First-principles data

According to r²SCAN+rVV10, Sb2Te2S (R-3m) has an enthalpy of formation of -0.2 eV/atom.
At the r²SCAN+U+V level, Sr3Co2O5Br2 (Imm2) (element: Co) shows a mean U_LR (r2SCAN) of 6.49 eV and a r2SCAN linear-response inter-site V averaged over the ligands of 1.11 eV.